First-principles data

crystal; symmetry; case; theory; remark; result
Ta2FeIr3; Cmmm, no. 65; -; PET-OMat-S (machine-learned potential); -; lowest optical phonon frequency at Γ (imaginary shown as negative) 64.92 cm⁻¹
MnAl6Ga2; P-62m; -; DFT (r2SCAN); -; lowest optical phonon frequency at Γ (imaginary shown as negative) 85.16 cm⁻¹
Bi2CN2O2; P63/mmc, no. 194; -; GAM; -; "lowest optical phonon frequency at Γ (imaginary shown as negative) 18.09 cm⁻¹; ε∞ (isotropic average) 6.300; directionally averaged long-wavelength refractive index 2.510; Δn (ne − no) 0.567"
C3A; I4/mmm, no. 139; -; MACE-MPA-0+D3(BJ) (machine-learned potential); -; lowest optical phonon frequency at Γ (imaginary shown as negative) 128.1 cm⁻¹
Sn3SeTe2; P-3m1; -; AM05; -; lowest optical phonon frequency at Γ (imaginary shown as negative) 20.02 cm⁻¹
Na2CaGe; Fm-3m, no. 225; -; hybrid DFT (HSE06); -; lowest optical phonon frequency at Γ (imaginary shown as negative) 83.47 cm⁻¹
K2AuGaF6; C2/m, no. 12; -; DFT (PBEsol); -; lowest optical phonon frequency at Γ (imaginary shown as negative) -30.99 cm⁻¹
Ga4Sb3As7; R3, no. 146; -; MACE-MPA-0 (machine-learned potential); -; lowest optical phonon frequency at Γ (imaginary shown as negative) 40.94 cm⁻¹
Sc3CoSn3Ge2; P-62m; -; PET-OMat-S (machine-learned potential); -; lowest optical phonon frequency at Γ (imaginary shown as negative) 28.35 cm⁻¹
Ca2BiSbO6; C2/m, no. 12; on the lattice of Ba2BiSbO6; DFT (PBEsol); -; "lowest optical phonon frequency at Γ (imaginary shown as negative) 43.37 cm⁻¹; ε∞ (isotropic average) 5.339; directionally averaged long-wavelength refractive index 2.311"
NaAlS2; I-42d, no. 122; -; PET-OMat-S (machine-learned potential); -; lowest optical phonon frequency at Γ (imaginary shown as negative) 92.04 cm⁻¹
CdPb4S5; I4/mmm, no. 139; -; MACE-MPA-0 (machine-learned potential); -; lowest optical phonon frequency at Γ (imaginary shown as negative) -74.51 cm⁻¹
MnInAl2; I4/mmm, no. 139; -; hybrid DFT (HSE06); doubtful; lowest optical phonon frequency at Γ (imaginary shown as negative) 100.4 cm⁻¹
Pt4P2O9; Pnma; -; DFT (PBEsol); -; lowest optical phonon frequency at Γ (imaginary shown as negative) 17.50 cm⁻¹
Zr2VMnGe2; P-4m2; -; DFT (r2SCAN); doubtful; lowest optical phonon frequency at Γ (imaginary shown as negative) 109.1 cm⁻¹
Ir2Pt2Cu3; C2/m, no. 12; -; PET-OMat-S (machine-learned potential); -; lowest optical phonon frequency at Γ (imaginary shown as negative) 92.41 cm⁻¹
USb2; Pa-3; -; PET-OMat-S (machine-learned potential); -; lowest optical phonon frequency at Γ (imaginary shown as negative) -31.32 cm⁻¹
Zn5HgSe3Te3; P3m1, no. 156; -; Stillinger-Weber (force field); -; lowest optical phonon frequency at Γ (imaginary shown as negative) 27.62 cm⁻¹
Ta3Co7NiAl; P3m1, no. 156; -; PET-OMat-S (machine-learned potential); -; lowest optical phonon frequency at Γ (imaginary shown as negative) 26.33 cm⁻¹
C9H11NO3; P1, no. 1; at 1 GPa; rVV10; -; lowest optical phonon frequency at Γ (imaginary shown as negative) 83.63 cm⁻¹
Sr2Zr2N5; P4/mmm, no. 123; -; MACE-MPA-0 (machine-learned potential); -; lowest optical phonon frequency at Γ (imaginary shown as negative) 31.05 cm⁻¹
Cr3Ni; Pm-3n; -; DFT (PBEsol); -; "lowest optical phonon frequency at Γ (imaginary shown as negative) 165.7 cm⁻¹; reflectance at 589 nm 71.36 %; refractive index n (λ = 589 nm) 3.380; Im(ñ) at 589 nm 5.294; refractive index n (λ = 193 nm) 0.901; Im(ñ) at 193 nm 2.338"
Sc2SbS; Pmmn, no. 59; -; DFT (PBEsol); -; lowest optical phonon frequency at Γ (imaginary shown as negative) 83.61 cm⁻¹
Mn4Se3S; P-43m, no. 215; -; SevenNet-0 (machine-learned potential); not the ground state; lowest optical phonon frequency at Γ (imaginary shown as negative) 65.20 cm⁻¹